DFT results

Task: estimate the LDA result for a neutral Sb antisite on the Y site in Y2Sc2CSb2 (I4/mmm, no. 139) (35-atom host supercell, chemical potentials taken from the elemental phases) (remark: doubtful: it includes the strain energy of another functional's geometry).
Answer: E_f 3.00 eV

Task: estimate the SevenNet-0 (machine-learned potential) result for a neutral Mo vacancy in Zr2MoSi2 (P4/mbm, no. 127) (30-atom host supercell, chemical potentials taken from the elemental phases).
Answer: E_f 1.72 eV

Q: What does HSE give for a neutral Cu vacancy (next to 6 Au, 4 Cu and 2 Pt) in PtAu2Cu3 (C2/m, no. 12) (36-atom host supercell, chemical potentials taken from the elemental phases) (remark: doubtful: it includes the strain energy of another functional's geometry)?
A: The E_f is 0.94 eV.

Q: What does r²SCAN give for a neutral N vacancy (next to 1 Cr, 4 Nb and 1 Ti) in Cr2Ti2NbN5 (I4mm) (50-atom cell, from the pure elements) (remark: not the ground state)?
A: The E_f is 1.55 eV.

Q: What does r²SCAN give for a neutral In vacancy (site 1 of 3) in In3Ga5As8 (Pm, no. 6) (32-atom host supercell, chemical potentials taken from the elemental phases) (remark: doubtful)?
A: The E_f is 3.45 eV.

Task: estimate the HSE result for a neutral Cu-on-Mg antisite in MgLa2Cu3Zn4 (P-4m2) (40-atom cell, from the pure elements) (remark: doubtful: it includes the strain energy of another functional's geometry).
Answer: E_f 0.02 eV

Q: What does optB86b-vdW give for a neutral Sr interstitial in SrSnS3 (Cmcm) (30-atom cell, from the pure elements) (remark: doubtful: it includes the strain energy of another functional's geometry)?
A: The E_f is -0.40 eV.

Q: What does r2SCAN+D3(BJ)-ATM give for a neutral S vacancy (site 8 of 8) in MgHg2Zn5S8 (P3m1, no. 156) (48-atom host supercell, chemical potentials taken from the elemental phases)?
A: The E_f is 4.24 eV.